Compound  System  Functional  Remark  Result
CH3NC adspecies on the Si termination of Mo5Si3(110)  -  RPBE//rev-vdW-DF2  the same calculation in rev-vdW-DF2 missed its lab check  formation energy (against CH4(g), NH3(g) and H2(g)) 3.32 eV
amorphous In-Ga-Zn oxide (In:Ga:Zn = 10:1:1)  O atom (neighbours In at 2.02 Å (which has 5 O), In at 2.04 Å (5 O), In at 2.15 Å (4 O); 3.19 Å from the defect) at an O vacancy (charge 0; the missing O was bonded to 2 In and 1 Ga; nearest metals In at 1.7 Å, In at 1.8 Å, Ga at 2.2 Å, In at 3.6 Å and Zn at 3.8 Å)  LAK on r²SCAN geometries  such values missed their lab check; a learned potential made the glass; it may ionize in a larger cell  quadrupole coupling C_Q of ¹⁷O 3.90 MHz; field-gradient asymmetry η 0.50